DFT results

compound, space group, case, theory, result
tetragonal CuAgTi4, P4/mmm, "(110) surface, thickness t = 6.2 Å", PBEsol, surface energy 2.15 J/m2
AlIn, P4/mmm, -, PBE, "resistivity times mean free path, ρλ (along c) 5.233 10⁻¹⁶ Ω m²"
hexagonal HgCaSb, P-62m, -, PBEsol, density of states within about 0.2 eV of the Fermi level 0.346 states/eV per atom
orthorhombic GeSc2Se2Te2, Imm2, "(100) surface, thickness t = 11.2 Å", PBEsol, electron affinity 4.23 eV